Ca3Mg2Al (Cmmm), neutral Ca vacancy (next to 3 Al, 6 Ca and 5 Mg), 36-atom cell
functional: r²SCAN+D3(BJ)-ATM
density of states within about 0.4 eV of the Fermi level: 0.668 states/eV per atom

HfSnS2Te2 (P3m1), Bi-for-Te substitution (site 4 of 4), 1 in every 12 substituted
functional: optB88-vdW
density of states within about 0.4 eV of the Fermi level: 0.367 states/eV per atom